Fe4CoPtNi2 (space group P4/mmm) by r2SCAN -> mean density of states in a window of roughly ±0.4 eV centred on E$_F$ 0.724 states/eV per atom, spin polarisation in the vicinity of the Fermi level -62.51 %, highest spin moment of any atom 2.968 μ_B